Computed values

Task: estimate the r²SCAN result for the indium aluminum arsenide In5AlAs6 [No. 8] (under uniaxial strain of +3% in the [100] direction).
Answer: lattice constant a 22.37 Å, lattice constant b 4.262 Å, lattice constant c 7.344 Å, density 5.217 g/cm³, mean distance to the nearest neighbour 2.592 Å and shortest distance from In to its first shell of neighbours 2.619 Å